| crystal | case | theory | remark | axial ZFS D_SS from the spin-spin interaction alone [MHz] | magnitude of the zero-field splitting parameter E (spin-spin contribution only) [MHz] |
|---|---|---|---|---|---|
| 4H-silicon carbide | Mg(Si)-B(Si) associate, 4H host, +1 charge state, spin-1 center on two quasi-cubic Si sites, symmetry close to C1 | DD-PBE0 on HSE06 geometries | such values missed their lab check; not corrected for spin contamination | 1496 | 179 |